At the r2SCAN level, Sn_Al in SrAl2Te4 in Cccm (sublattice concentration 1/8) shows a calculated widest gap near the Fermi level of 0.751 eV and a calculated gap between filled and empty levels of 0.000 eV.
At the HSE06 level, N substituting for O (site 1 of 4) in MgZn3O4 in Pmc21 (6.25% N) shows a calculated gap between filled and empty levels of 1.875 eV, a net spin moment of the cell of 1 μB and a largest spin moment on one atom of 0.678 μB.
At the HSE06 level, Al2B3P4As(11-20) surface in R3m (5.2 Å thick film) (remark: doubtful: the cells may differ in a second way, such as a distortion that only some of them made, so their differences needn't come from the stated change) shows a calculated band gap of 0.32 eV.
At the HSEsol level, Ba3Ca(11-20) surface in P-6m2 (4.2 Å thick film) (remark: doubtful: a label or description may not fit the structure that was computed) shows a density of states within about 0.2 eV of the Fermi level of 1.268 states/eV per atom.
At the r2SCAN+D3(BJ)-ATM level, P_As in chalcopyrite cadmium germanium arsenide (sublattice concentration 1/16) shows a substitution energy of -0.02 eV.
At the optPBE-vdW level, a 2D sheet of Cu2MoSe4 in I-42m (1 monolayer) shows a calculated band gap of 0.94 eV.
At the HSE06 level, Sc5Cu4Al(101) surface in P4/mmm (12.6 Å thick film) (remark: doubtful: it includes the strain energy of another functional's geometry) shows a surface energy of 1.60 J/m².
At the PBEsol level, neutral S_Tl in Li2ThTl2S4 in C2/m (vs. pure elements, 36 atoms/cell) shows a formation energy of 1.96 eV.
At the r2SCAN level, Si2GeO6 in C222 shows a density of 2.856 g/cm³, a mean distance to the nearest neighbour of 1.623 Å, a lattice constant a of 5.119 Å, a lattice constant b of 9.025 Å, a lattice constant c of 5.658 Å and a mean distance from Si to its 4 nearest neighbours of 1.610 Å.
According to LDA, SrHfP2(11-20) surface in R3m (7.6 Å thick film) has a calculated smallest direct gap of 0.345 eV.
According to HSE06, Br substituting for Se in BeAg2GeSe4 in I-4 (1 in 16) has a substitution energy of 0.55 eV.
At the PBEsol level, the (100) surface of HfCuGe2 in P4/nmm (3.8 Å film) shows a surface energy of 1.56 J/m².